Simulation summary

[HSE06] titanium mononitride (P63/mmc): average DOS within approximately ±0.4 eV of the Fermi level = 0.252 states/eV per atom
[PET-OMAD-S (machine-learned potential)] Mg4HgSTe4 (R3m): incompressibility = 39 GPa
[LDA] Mg3Rh2Cu (P4/mmm): formation energy per atom = -0.3 eV per atom
[HSE06+BSE] CaLa2TiO6 (R3) (remark: doubtful): binding energy of the lowest zero-momentum exciton = 0.878 eV, photon energy of the first optically allowed exciton resonance = 4.492 eV, 589 nm refractive index with excitonic contributions included = 2.232
[HSE06] GaAlAsSb (Pmm2), at 3 GPa: calculated electronic band gap = 0.9 eV
[r2SCAN] ScYO3 (R-3): formation energy per atom = -3.8 eV per atom
[PET-OMat-S (machine-learned potential)] ReRh2 (Cmcm) (remark: without LO-TO splitting): highest optical phonon frequency at Γ = 255 cm-1
[MN15-L] La2Cr4Si3GeC2 (I4mm): magnetic moment = 0.7 μ_B/atom
[r2SCAN] TaTiSi (I4/mmm): average DOS within approximately ±0.4 eV of the Fermi level = 0.572 states/eV per atom
[PBEsol] RhSn2 (Fm-3m): average DOS within approximately ±0.2 eV of the Fermi level = 0.387 states/eV per atom, Fermi velocity averaged over the Fermi surface = 8.416 10⁵ m/s, Voigt–Reuss–Hill shear modulus = 34.19 GPa, Young's modulus E in the Hill approximation = 93.30 GPa, single-crystal elastic constant C11 = 164.8 GPa, single-crystal elastic constant C12 = 89.52 GPa
[AM05] CdSn3S4 (P4/mmm): atomic volume = 23 Å^3/atom
[PBEsol] KRhTe2 (P-3m1): incompressibility = 46 GPa
[PBEsol] Sr5Sb2OTe (P4/mmm): lowest optical-branch frequency at the BZ center (negative for an imaginary mode) = 37.71 cm-1
[PBEsol] Sn3As2SeS5 (P1), +0.5% biaxial strain in the (010) plane: energy relative to the unstrained structure = 0.154 meV atom⁻¹, direction-averaged in-plane stress σ_ip (positive for tension) = 0.199 GPa
[LDA] MoRu2Ni (P4/mmm): average DOS within approximately ±0.2 eV of the Fermi level = 0.685 states/eV per atom, Fermi velocity averaged over the Fermi surface = 4.570 10⁵ m/s
[PET-OMat-S (machine-learned potential)] TaVN2 (Cmc21): lowest optical-branch frequency at the BZ center (negative for an imaginary mode) = 188.5 cm-1